We ran r2SCAN on HfSrAs2 (space group #166) and found that its 4d-projected local density of states at the Fermi level per eV per strontium atom is 0.081, its 5d-projected local density of states at the Fermi level per eV per hafnium atom is 0.14, its 4s-projected local density of states at the Fermi level per eV per arsenic atom is 0.001 and its 4p-projected local density of states at the Fermi level per eV per arsenic atom is 0.080.
When Bi4Hg2YbEu (space group #107) is calculated with r2SCAN+rVV10, the 6p-projected local density of states at the Fermi level per eV per bismuth atom is 0.42.
We ran r2SCAN on Nb3Se3S (space group #176) and found that its 4d-projected local density of states at the Fermi level per eV per niobium atom is 0.80, its 4p-projected local density of states at the Fermi level per eV per selenium atom is 0.15 and its 3p-projected local density of states at the Fermi level per eV per sulfur atom is 0.20.
When Al4PtRhY2 (space group #38) is calculated with r2SCAN, the 4d-projected local density of states at the Fermi level per eV per yttrium atom is 0.88, the 4d-projected local density of states at the Fermi level per eV per rhodium atom is 0.36, the 5d-projected local density of states at the Fermi level per eV per platinum atom is 0.17 and the 3p-projected local density of states at the Fermi level per eV per aluminum atom is 0.42.
When V3Si2 (space group #127) is calculated with r2SCAN, the 3d-projected local density of states at the Fermi level per eV per vanadium atom is 0.91 and the 3p-projected local density of states at the Fermi level per eV per silicon atom is 0.046.
We ran r2SCAN+rVV10 on Sc6MgTe8 (space group #225) and found that its 3d-projected local density of states at the Fermi level per eV per scandium atom is 0.86, its 5s-projected local density of states at the Fermi level per eV per tellurium atom is 0.004 and its 5p-projected local density of states at the Fermi level per eV per tellurium atom is 0.050.
We ran r2SCAN on Ni5Lu (space group #191) and found that its 5d-projected local density of states at the Fermi level per eV per lutetium atom is 0.23, its 4f-projected local density of states at the Fermi level per eV per lutetium atom is 0.003 and its 3d-projected local density of states at the Fermi level per eV per nickel atom is 0.70.
We ran r2SCAN on MoSnO4 (space group #109) and found that its 5s-projected local density of states at the Fermi level per eV per tin atom is 0.006, its 5p-projected local density of states at the Fermi level per eV per tin atom is 0.008, its 4d-projected local density of states at the Fermi level per eV per molybdenum atom is 0.48 and its 2p-projected local density of states at the Fermi level per eV per oxygen atom is 0.053.
When TiZrSbAs (space group #164) is calculated with r2SCAN, the 4d-projected local density of states at the Fermi level per eV per zirconium atom is 0.60, the 3d-projected local density of states at the Fermi level per eV per titanium atom is 0.69, the 5s-projected local density of states at the Fermi level per eV per antimony atom is 0.005, the 5p-projected local density of states at the Fermi level per eV per antimony atom is 0.048, the 4s-projected local density of states at the Fermi level per eV per arsenic atom is 0.001 and the 4p-projected local density of states at the Fermi level per eV per arsenic atom is 0.027.
We ran r2SCAN on SnZnSm (space group #194) and found that its 5d-projected local density of states at the Fermi level per eV per samarium atom is 0.32, its 3d-projected local density of states at the Fermi level per eV per zinc atom is 0.005, its 5s-projected local density of states at the Fermi level per eV per tin atom is 0.006 and its 5p-projected local density of states at the Fermi level per eV per tin atom is 0.099.
When La2AgAl4Si3 (space group P-4m2) is calculated with r2SCAN, the 5d-projected local density of states at the Fermi level per eV per lanthanum atom is 0.60, the 4f-projected local density of states at the Fermi level per eV per lanthanum atom is 0.14, the 4d-projected local density of states at the Fermi level per eV per silver atom is 0.059, the 3p-projected local density of states at the Fermi level per eV per aluminum atom is 0.20 and the 3p-projected local density of states at the Fermi level per eV per silicon atom is 0.16.
When Y2CuIn (space group Fm-3m) is calculated with r2SCAN, the 4d-projected local density of states at the Fermi level per eV per yttrium atom is 0.97, the 3d-projected local density of states at the Fermi level per eV per copper atom is 0.11, the 5s-projected local density of states at the Fermi level per eV per indium atom is 0.016 and the 5p-projected local density of states at the Fermi level per eV per indium atom is 0.13.
We ran r2SCAN on In2Ir3S2 (space group #166) and found that its 5d-projected local density of states at the Fermi level per eV per iridium atom is 0.72, its 5s-projected local density of states at the Fermi level per eV per indium atom is 0.17, its 5p-projected local density of states at the Fermi level per eV per indium atom is 0.37 and its 3p-projected local density of states at the Fermi level per eV per sulfur atom is 0.18.
When Ga3PtPd2Mg3 (space group #189) is calculated with r2SCAN, the 4d-projected local density of states at the Fermi level per eV per palladium atom is 0.11, the 5d-projected local density of states at the Fermi level per eV per platinum atom is 0.14, the 4s-projected local density of states at the Fermi level per eV per gallium atom is 0.076 and the 4p-projected local density of states at the Fermi level per eV per gallium atom is 0.38.
When YAlSn2 (space group P4/mmm) is calculated with r2SCAN, the 4d-projected local density of states at the Fermi level per eV per yttrium atom is 0.44, the 3p-projected local density of states at the Fermi level per eV per aluminum atom is 0.24, the 5s-projected local density of states at the Fermi level per eV per tin atom is 0.055 and the 5p-projected local density of states at the Fermi level per eV per tin atom is 0.29.
When In2AuSe (space group #36) is calculated with r2SCAN+rVV10, the 5d-projected local density of states at the Fermi level per eV per gold atom is 0.049, the 5s-projected local density of states at the Fermi level per eV per indium atom is 0.066, the 5p-projected local density of states at the Fermi level per eV per indium atom is 0.14 and the 4p-projected local density of states at the Fermi level per eV per selenium atom is 0.066.